Calculated properties

r²SCAN gives BaNiRhAs2 (I-4m2) a Ba 5d contribution to N(E<sub>F</sub>) in states per eV per Ba atom of 0.57, a Ni 3d contribution to N(E<sub>F</sub>) in states per eV per Ni atom of 1.06, a Rh 4d contribution to N(E<sub>F</sub>) in states per eV per Rh atom of 1.03, an As 4s contribution to N(E<sub>F</sub>) in states per eV per As atom of 0.032 and an As 4p contribution to N(E<sub>F</sub>) in states per eV per As atom of 0.54.